| Crystal | Symmetry | System | Theory | Remark | Dissolution energy of the dopant [eV] | Dopant solution energy at the solubility limit [eV] | Volume change per dopant atom [Å³] | Vacancy–solute binding energy Eb [eV] |
|---|---|---|---|---|---|---|---|---|
| Nb15CrC16 (niobium chromium carbide) | Im-3m, no. 229 | dilute Cr dopant | DFT (r2SCAN) | - | 0.45 | 0.45 | -3.0 | 0.19 |
| Zr35Po | P-6m2, no. 187 | dilute Po dopant | DFT (r2SCAN) | - | -0.46 | 1.05 | 0.7 | 0.46 |
| Hf15PtGe16 (hafnium platinum germanide) | Cm, no. 8 | dilute Pt dopant | DFT (r2SCAN) | with the Pt on Ge | -0.94 | 0.89 | 3.7 | 0.20 |
| Ta11TcGe24 (tantalum technetium germanide) | C222, no. 21 | dilute Tc dopant | DFT (PBEsol) | - | -0.25 | 0.62 | -3.9 | 0.28 |